Q: What does AM05 give for SrCuGe3 (I4mm)?
A: The density of states within about 0.2 eV of the Fermi energy is 0.232 states/eV per atom.

Q: What does HSEsol give for Mg2IrPtCu4 (I4/mmm, No. 139)?
A: The density of states within about 0.2 eV of the Fermi energy is 0.207 states/eV per atom.

Q: What does HSE give for SrAgIn (C2/m, No. 12)?
A: The density of states within about 0.2 eV of the Fermi energy is 0.442 states/eV per atom.

Task: estimate the optB88-vdW result for gallane (Immm, No. 71).
Answer: density of states within about 0.2 eV of the Fermi energy 0.188 states/eV per atom and ⟨vF⟩ 4.495 10⁵ m/s

Q: What does AM05 give for ZrRuAl (Cmcm)?
A: The density of states within about 0.2 eV of the Fermi energy is 0.580 states/eV per atom.

Task: estimate the HSE result for Cu3Pt (R-3m).
Answer: density of states within about 0.2 eV of the Fermi energy 0.312 states/eV per atom and ⟨vF⟩ 8.927 10⁵ m/s

Task: estimate the vdW-DF2 result for PdCuSc2 (Fm-3m) (on the lattice of PdCuAl2).
Answer: density of states within about 0.2 eV of the Fermi energy 0.724 states/eV per atom and ⟨vF⟩ 4.686 10⁵ m/s

Q: What does MS2 give for hexagonal zirconium monoxide?
A: The density of states within about 0.2 eV of the Fermi energy is 0.029 states/eV per atom.